DFT results

formula; method; remark; result
*CH3NH2 → *CH3NH + *H over Mo(110); harmonic transition-state theory on optB88-vdW//rev-vdW-DF2; the same calculation in rev-vdW-DF2 missed its lab check on barriers; "lg(k_fwd/s⁻¹) at 200 °C 5.9; lg(k_fwd/s⁻¹) at 300 °C 7.0; lg(k_fwd/s⁻¹) at 400 °C 7.9; log10 of the reverse rate constant in s⁻¹ at 300 °C, per site at unit coverages -0.6; base-10 logarithm of the reactive sticking coefficient at 300 °C 0.0"
elementary step cyclo[C(CHC)CHCHCHCHCH]* → cyclo[C(CHC)CHCCHCHCH]* + H* on the Ru(0001) surface; harmonic transition-state theory on rev-vdW-DF2; this method missed its lab check on barriers; "lg(k_fwd/s⁻¹) at 200 °C 5.7; lg(k_fwd/s⁻¹) at 300 °C 7.0; lg(k_fwd/s⁻¹) at 400 °C 7.9; log10 of the reverse rate constant in s⁻¹ at 300 °C, per site at unit coverages 8.5"
SiF(ads) + H(ads) → HF(ads) + Si(ads) on Si-terminated Mo3Si(110); harmonic transition-state theory on rev-vdW-DF2; this method missed its lab check on barriers; "200 °C forward rate constant per site at unit coverages, log10(k/s⁻¹) -4.2; 300 °C forward rate constant per site at unit coverages, log10(k/s⁻¹) -1.1; 400 °C forward rate constant per site at unit coverages, log10(k/s⁻¹) 1.1; log10 of the reverse rate constant in s⁻¹ at 300 °C, per site at unit coverages 6.0"
reaction Ti(CH3CH(CH3)O)(NH3)* → Ti(CH3CH(CH3)O)* + NH3* on N/Ti-terminated TiN(100); harmonic transition-state theory on r2SCAN+rVV10//rev-vdW-DF2; the same calculation in rev-vdW-DF2 missed its lab check on barriers; "lg(k_fwd/s⁻¹) at 200 °C 7.0; lg(k_fwd/s⁻¹) at 300 °C 8.0; lg(k_fwd/s⁻¹) at 400 °C 8.7; log10 of the reverse rate constant in s⁻¹ at 300 °C, per site at unit coverages 10.2"